| Compound | Symmetry | System | Method | Result |
|---|---|---|---|---|
| Co2Ga2Sn | P-3m1, no. 164 | - | DFT-PBEsol | unit-cell edge length a 4.173 Å; c lattice constant 4.858 Å |
| Cd4Hg2Se5Te | P3m1 | In substituting for Cd (site 4 of 4), 1 in 16 | DFT-r2SCAN | unit-cell edge length a 4.422 Å; c lattice constant 21.51 Å; ⟨d_NN⟩ (dopant site, 4-fold coordination) 2.659 Å; lattice volume change on a per-atom basis 0.720 % |
| LaH6P3O12 | P3 | - | DFT-HSE06 | unit-cell edge length a 6.790 Å; c lattice constant 6.157 Å |
| CsCl-type cobalt monosilicide | - | Nb substituting for Co, 1 out of 16 | DFT-r2SCAN | unit-cell edge length a 2.791 Å; ⟨d_NN⟩ (dopant site, 8-fold coordination) 2.494 Å; lattice volume change on a per-atom basis 3.140 % |
| Ti2MoAl | P4/mmm, no. 123 | - | DFT-r2SCAN | unit-cell edge length a 3.248 Å; c lattice constant 6.084 Å |
| InTeH | P1, no. 1 | Ge substituting for In (site 2 of 2), 1 out of 8 | r2SCAN+D3(BJ) | unit-cell edge length a 4.331 Å; unit-cell edge length b 4.302 Å; c lattice constant 11.07 Å; ⟨d_NN⟩ (dopant site, 4-fold coordination) 2.776 Å; lattice volume change on a per-atom basis -0.221 % |
| SiBi4Te7 | P-3m1, no. 164 | - | r2SCAN+rVV10 | unit-cell edge length a 4.334 Å; c lattice constant 24.41 Å |
| In3Al3As4Sb2 | P2 | Mg substituting for In (next to 2 As and 2 Sb), 1 in 6 | DFT-r2SCAN | unit-cell edge length a 5.990 Å; unit-cell edge length b 5.982 Å; c lattice constant 9.656 Å; ⟨d_NN⟩ (dopant site, 4-fold coordination) 2.699 Å; lattice volume change on a per-atom basis -0.595 % |